Simulation summary

| Compound | Symmetry | Theory | Result |
|---|---|---|---|
| Mn<sub>2</sub>La<sub>2</sub>RbO<sub>7</sub> | I4/mmm | r2SCAN+U | bulk modulus B<sub>0</sub> 153 GPa |
| SrTiSi2O7 | Cmcm | Boltzmann equation in r2SCAN | wave-like tunneling fraction of the lattice thermal conductivity at room temperature calculated with r2SCAN 13.3 %; κ<sub>L</sub> anisotropy (max/min) at room temperature from the r²SCAN phonon BTE 2.48; smallest eigenvalue of the κ<sub>L</sub> tensor at room temperature (r2SCAN-BTE) 2.15 W m-1 K-1; mean relative phonon linewidth at room temperature (r2SCAN) 2.5 %; BTE-calculated mean phonon thermal conductivity κ<sub>ph</sub> at room temperature using the r²SCAN functional 4.25 W m-1 K-1 |
| Zn<sub>2</sub>TeSe | R3m | r2SCAN | r2SCAN Boltzmann-transport lattice thermal conductivity κ<sub>l</sub> along the best-conducting direction at room temperature 11.39 W m-1 K-1 |
| BiHgLi<sub>2</sub> (114) surface | I4/mmm | r2SCAN+rVV10 | electron work function 3.80 eV |